Simulation summary

At the LDA level, Ti-doped monoclinic HfO2 (P21/c) with 6.25% of cation sites substituted (lattice-matched to the polar phase's (001) plane under -3% biaxial strain, own minimum-energy orientation, cation disorder from a single Hf30Ti2O64 SQS) (remark: not checked against measurements) shows a pseudocubic short-axis length of 4.809 angstrom, a pseudocubic lattice parameter bpc, with apc ≤ bpc ≤ cpc of 5.015 angstrom and a longest pseudocubic lattice parameter of 5.323 angstrom. At the r2SCAN level, t-phase HfO2 (space group P42/nmc) with 6.25 cation% Ce (lattice-matched to the polar phase's (111) plane under +3% biaxial strain, own minimum-energy orientation, cation disorder from a single Hf30Ce2O64 SQS) (remark: not checked against measurements; the tetragonal cell is distorted, and is tetragonal only on average) shows a pseudocubic short-axis length of 5.115 angstrom, a pseudocubic lattice parameter bpc, with apc ≤ bpc ≤ cpc of 5.151 angstrom and a longest pseudocubic lattice parameter of 5.260 angstrom. At the r2SCAN+rVV10 level, monoclinic (P21/c) Hf0.5Zr0.5O2 with Gd on 12.5% of the cation sites and compensating vacancies on 3.12% of the O sites (clamped to the polar phase's (001) plane at +2% biaxial strain, in its own lowest orientation, one quasi-random Hf14Zr14Gd4O62 cell) (remark: not checked against measurements) shows a pseudocubic short-axis length of 5.174 angstrom, a pseudocubic lattice parameter bpc, with apc ≤ bpc ≤ cpc of 5.189 angstrom and a longest pseudocubic lattice parameter of 5.373 angstrom. According to PBEsol, antipolar orthorhombic (Pbca) Hf0.25Zr0.75O2 with uncompensated vacancies on 3.12% of the O sites (stress-free, one quasi-random Zr24Hf8O62 cell) (remark: not checked against measurements) has a pseudocubic short-axis length of 5.015 angstrom, a pseudocubic lattice parameter bpc, with apc ≤ bpc ≤ cpc of 5.045 angstrom and a longest pseudocubic lattice parameter of 5.241 angstrom.